{"formula": "Ti2ZrHfC2N2", "sg": "C2/m, No. 12", "xc": "HISS", "remark": "doubtful: it includes the strain energy of another functional's geometry", "energy of mixing from HfTi3C2N2 and HfZr3C2N2 in the R-3m structure [meV/atom]": 48.45}